Simulation summary

[r²SCAN+rVV10] InCr3O4Cl4 (space group Pmm2), free-standing 2D crystal, 2 layers thick: total magnetic moment per atom = 0.75 μB/atom
[DFT (PBE)] gamma′-Fe4C: total magnetic moment per atom = 1.62 μB/atom
[DFT (PBEsol)] Fe3Ni2(100) surface (space group C2/m), 11.3 Å thin film (remark: doubtful: the cells may differ in a second way, such as a distortion that only some of them made, so their differences needn't come from the stated change): total magnetic moment per atom = 1.77 μB/atom
[DFT (PBE)] MnPdGe(10-10) surface (space group P-62m), 10.0 Å thin film: total magnetic moment per atom = 1.15 μB/atom
[DFT (PBEsol)] FeCo5 (space group P2/m): total magnetic moment per atom = 1.78 μB/atom
[revPBE] Co(001) surface (space group Fm-3m), 6.9 Å thin film: total magnetic moment per atom = 1.72 μB/atom
[PBE+U] rutile-type VF2(001) surface, 8.2 Å thin film: total magnetic moment per atom = 1.00 μB/atom
[DFT-LDA] MnP, thin (100)-oriented layer, ca. 8 Å thick, outermost phosphorus exchanged for arsenic: total magnetic moment per atom = 1.08 μB/atom